Computed values

| formula | case | method | remark | log10 of the net rate per site in s⁻¹ at 150 °C, ignoring competing reactions | log10 of the net rate per site in s⁻¹ at 250 °C, ignoring competing reactions | log10 of the net rate per site in s⁻¹ at 350 °C, ignoring competing reactions |
|---|---|---|---|---|---|---|
| bare (0001) face of ruthenium | reaction RuO4 → RuO4* (between the inhibitors) at a full inhibitor layer of CF3COOH (bound by CF3COOH → C2O2F3* + ½ H2; 6.3 per nm²), 1.57 nm² cell, gas at 10 Pa | transition-state theory on r²SCAN+rVV10 | not checked against measurements; from a constrained structure, not a true saddle; the inhibitors move aside, over an unknown barrier; the top may be a constrained point on the way into the layer; with estimated vibrations | -27.9 | -22.5 | -18.7 |